crystal  case  method  remark  Si-C bond length (min) [Å]  largest bonded Si–C distance [Å]  bond length between surface Si and adsorbate C [Å]  bond length between surface Si and adsorbate Zn [Å]
bare 4H-SiC(11-20)  surface Si atom (bonded to 3 C, and to C and Zn of the adsorbate; level with the adsorbate-free surface's top heavy atom) beside reacted ZnEt2 (split into C2H5Zn (on C and Si) and C2H5 (on Si)), coverage 0.93 per nm²  r²SCAN+rVV10  other products may be lower  1.86  1.90  1.89  2.49